Computed values

Al2SiSe (space group I-42d) was studied in BLYP (remark: doubtful: it includes the strain energy of another functional's geometry), where its energy of formation equals -0.52 eV per atom.
ordered Cs0.5Rb0.5SnBi (space group Cm) was studied in revTPSS (remark: doubtful: it includes the strain energy of another functional's geometry), where its energy of formation equals -0.28 eV per atom.
Hf2Zr3N4 (space group P-3m1) was studied in MACE-MPA-0 (machine-learned potential), where its energy of formation equals -1.61 eV per atom.
LaBrI2 (space group Cmcm) was studied in r2SCAN+D3(BJ), where its energy of formation equals -2.21 eV per atom.
Within DFT (r2SCAN), Bi3InSe6 (space group P21/m) is found to have an energy of formation of -0.42 eV per atom.
Within hybrid DFT (HSE06), Co2AgCu3 (space group P3m1) (remark: doubtful: it includes the strain energy of another functional's geometry) is found to have an energy of formation of 0.13 eV per atom.
Within hybrid DFT (HSE06), Ag2Cu3 (space group R-3m) (remark: doubtful: it includes the strain energy of another functional's geometry) is found to have an energy of formation of 0.10 eV per atom.
Within vdW-DF-C09, Co5Cu2 (space group C2/m) (remark: doubtful: it includes the strain energy of another functional's geometry) is found to have an energy of formation of 0.09 eV per atom.
Within AM05, TaWSi (space group P-62m) (remark: doubtful: it includes the strain energy of another functional's geometry) is found to have an energy of formation of -0.49 eV per atom.
Ba4Li3AgCu4As8 (space group I-42m) was studied in DFT (PBEsol), where its energy of formation equals -0.69 eV per atom.
Y2Pd5Ge2 (space group P4/mmm) was studied in DFT (r2SCAN), where its energy of formation equals -0.89 eV per atom.
Ta3V3Si2 (space group R32) was studied in DFT (PBEsol), where its energy of formation equals -0.38 eV per atom.
Within DFT (PBEsol), ordered Cd0.5Hg0.5S0.5Se0.5 (space group P3m1) is found to have an energy of formation of -0.38 eV per atom.
Within PET-OMat-S+D3(BJ) (machine-learned potential), BaSrZrS2Te2 (space group Cmcm) is found to have an energy of formation of -1.75 eV per atom.
Within DFT (PBEsol), CoPd5Cu6Sn4 (space group Fmmm) is found to have an energy of formation of -0.22 eV per atom.
Al5InP2As3Sb (space group Pmm2) was studied in PET-OMAD-S (machine-learned potential), where its energy of formation equals -0.36 eV per atom.
Within DFT (PBEsol), ordered ScAgTiSe3.5S0.5 (space group Cm) is found to have an energy of formation of -1.10 eV per atom.
Within DFT (r2SCAN), TiVO4 (space group Imm2) is found to have an energy of formation of -2.94 eV per atom.
Within DFT (PBEsol), Co4Ni5 (space group I4/mmm) is found to have an energy of formation of -0.01 eV per atom.
Within PET-OMat-S (machine-learned potential), Co2Ni3 (space group R-3m) is found to have an energy of formation of 0.00 eV per atom.
NiCu2Al2 (space group Cm) was studied in r2SCAN+rVV10, where its energy of formation equals -0.32 eV per atom.
Within DFT (PBEsol), ilmenite CdSnO3 (space group R-3) is found to have an energy of formation of -1.52 eV per atom.
PtSSe (space group C2/m) was studied in DFT (r2SCAN) (remark: doubtful: it includes the strain energy of another functional's geometry), where its energy of formation equals -0.45 eV per atom.
Within PET-MAD-S 1.6 (machine-learned potential), CuSn2 (space group Pnma) is found to have an energy of formation of 0.12 eV per atom.